1. Tb-doped tetragonal (P42/nmc) ZrO₂ with Tb on 12.5% of cation sites and compensating vacancies on 3.12% of O sites, stress-free, one quasi-random Zr28Tb4O62 cell: r2SCAN (remark: the same calculation in r2SCAN+rVV10 missed its lab check; a more distorted form of the stress-free polar phase is lower) energy relative to the polar Pca21 phase -44.5 meV per formula unit
2. antipolar orthorhombic (Pbca) HfO2 with Mg on 6.25% of the cation sites and W on 6.25% of the cation sites, stress-free, one quasi-random Hf28Mg2W2O64 cell: HSE06 on r²SCAN+rVV10 geometries (remark: not checked against measurements) energy relative to the polar Pca21 phase -5.0 meV per formula unit